{"compound": "Ga2Ge3Te6", "space_group": "R-3m", "method": "rev-vdW-DF2", "volume per atom [Å³/atom]": 26.9}
{"compound": "Cr3Fe", "space_group": "Pm-3n", "method": "PET-OMat-S (machine-learned potential)", "polycrystalline P-wave velocity [km s⁻¹]": 6.887, "aggregate shear-wave velocity V_S [km s⁻¹]": 3.737, "Debye temperature from elastic constants [K]": 553.1}
{"compound": "Co3Mo2Ru7", "space_group": "Pm", "method": "r²SCAN", "N(E) within ~0.4 eV of E_F [states/eV per atom]": 0.891, "spin polarization near E_F [%]": -9.35, "maximum atom-resolved spin moment [μB]": 1.560}
{"compound": "Ge2MnO5", "space_group": "P-1", "method": "TASK", "remark": "not the ground state", "net magnetization [μB per atom]": 0.62}
{"compound": "CoF6Mn", "space_group": "R-3", "method": "HSE06", "remark": "doubtful: it includes the strain energy of another functional's geometry", "E_f [eV atom⁻¹]": -2.48}
{"compound": "Si6V2W", "space_group": "C222", "method": "MACE-MPA-0 (machine-learned potential)", "remark": "without LO-TO splitting", "highest-frequency Γ mode without LO–TO splitting [cm^-1]": 423}
{"compound": "Cd4Cu2La3", "space_group": "C2/m", "method": "HSE06", "N(E) within ~0.2 eV of E_F [states/eV per atom]": 0.662}
{"compound": "CaS3Si", "space_group": "Pm-3m", "method": "HSE06", "calculated energy gap [eV]": 0.00}
{"compound": "InAl4AsPSb3", "space_group": "Cm", "method": "r²SCAN", "E_f [eV atom⁻¹]": -0.36}
{"compound": "PuSn", "space_group": "Fm-3m", "method": "MS1", "remark": "not the ground state", "net magnetization [μB per atom]": 2.66}
{"compound": "Ag4AlGaY6", "space_group": "C2/m", "system": "+0.8% equibiaxial strain in (010)", "method": "PET-MAD-S 1.6 (machine-learned potential)", "volume per atom [Å³/atom]": 24.0}
{"compound": "CaB2F8", "space_group": "P-3m1", "system": "+1.6% biaxial strain in the (0001) plane", "method": "r²SCAN+rVV10", "effective mass of electrons [m_0]": 0.85}
{"compound": "CoGeMo", "space_group": "Pnma", "system": "at 6 GPa", "method": "r²SCAN", "remark": "doubtful: the average over energy may be far from the value at the Fermi level itself, and can even change the other way", "N(E) within ~0.4 eV of E_F [states/eV per atom]": 0.826}
{"compound": "Mg2ZrTiPd4Bi4", "space_group": "I-4", "method": "GGA-PBEsol", "E_f [eV atom⁻¹]": -0.52}
{"compound": "ZnAuSb", "space_group": "P63mc", "method": "HSE06", "remark": "doubtful: it includes the strain energy of another functional's geometry", "E_f [eV atom⁻¹]": -0.05}
{"compound": "AsCoPd", "space_group": "F-43m", "method": "r²SCAN+rVV10", "reflectance (589 nm) [%]": 43.08, "589 nm refractive index": 2.487, "k (589 nm)": 2.306, "193 nm refractive index": 1.736, "k (193 nm)": 1.298}